DFT results

monoclinic C5H6CdCl3N3O2 (space group C2/c)
functional: r2SCAN+rVV10
number of electrons in occupied 4d states per Cd atom: 10
Cd 4d-band center vs. VBM (occupied states): -6.76 eV
number of electrons in occupied 2p states per C atom: 2.6
C 2p-band center vs. VBM (occupied states): -5.40 eV
number of electrons in occupied 2p states per O atom: 4.4
O 2p-band center vs. VBM (occupied states): -3.19 eV

monoclinic RbCuFe2Br8 (space group C2/m)
functional: r2SCAN+U+rVV10
separation of the two highest valence bands in the VBM spin channel: 0.05 eV

rhombohedral LuOCl (space group R-3m)
functional: r2SCAN+rVV10
number of electrons in occupied 3p states per Cl atom: 5.4
Cl 3p-band center vs. VBM (occupied states): -1.68 eV

PbHfF6 (space group Cmme)
functional: r2SCAN shifted to the HSE06 gap
direct optical absorption onset E_onset at 1 μm⁻¹: 6.92 eV
calculated offset of the absorption onset above the band gap: 0.28 eV
direct optical absorption onset E_onset at 10 μm⁻¹: 7.08 eV
direct-transition absorption coefficient α(589 nm): 0.00 per μm
ideal solar cell efficiency η (thickness L = 0.5 μm, direct absorption): 0.0 %